Computed values

r²SCAN with HSE06 band edges predicts that Co on Ga's site in α-Ga2O3 (R-3c) (remark: less sure for a partly filled d or f shell; the host's gap may be too narrow; this method missed its lab check) has a transition level ε(+/2+) measured from the VBM of 0.84 eV, a transition level ε(+/2+) measured down from the CBM of 3.80 eV, a transition level ε(0/+) measured from the VBM of 1.53 eV, a donor ionization energy (0/+) of 3.11 eV, an acceptor ionization energy (−/0) of 3.31 eV and a transition level ε(−/0) measured down from the CBM of 1.33 eV.
HSE gives Ba at the Zr position in monoclinic zirconia (P21/c) (each chemical potential set to the energy per atom of the pure element) (remark: a hybrid suits this metal reservoir poorly; not checked against measurements) a defect formation energy at the valence band maximum (q = +2) of 6.75 eV.